Task: estimate the DD-PBE0 on HSE06 geometries result for the (F_O–F_O) defect complex in theta-Al2O3 (charge -1, spin 1/2, on the O site with 3 Al at a mean 1.83 Å and the O site with 3 Al at a mean 1.79 Å, about C1 symmetry, nucleus: Al with 2 O at 1.83 to 1.87 Å, 1 F at 1.98 Å and 1 Al at 2.46 Å, with the most spin).
Answer: Voronoi atomic spin population ρ 0.272 electrons

Q: What does DD-PBE0 on HSE06 geometries give for the (Ga_Hf–La_Zr) defect complex in ordered Hf0.5Zr0.5O2 (Pc) (polar orthorhombic phase, Hf and Zr in alternate (001) planes, charge -1, spin 1/2, about C1 symmetry, nucleus: Hf with 7 O at 2.02 to 2.31 Å, 2.12 Å from the atom with the most spin) (remark: this charge is never the stable one)?
A: The Voronoi atomic spin population ρ is -0.002 electrons.